First-principles data

Formula; System; Method; Remark; Mean bond length ⟨r⟩ of the stretching bonds [Å]
α-cristobalite SiO2(101) with 4.9 single silanols per nm²; band of the O-H stretch of hydrogen-bonded OH bonded to Si (one mode per cell) at the reacting site after the step O-SiMe3* + MgCp2 → O-Mg(C5H5)* + Si(C5H5)Me3 (earlier: SiMe3(NMe2) binds at O-H and loses NMe2 as HNMe2), 1.6 nm² cell; rev-vdW-DF2; the product may have lower forms; 0.989